Calculated properties

RbNa₂P (R-3m, rhombohedral), on the lattice of RbNa2As / CAM-B3LYP / computed band gap: 3.0 eV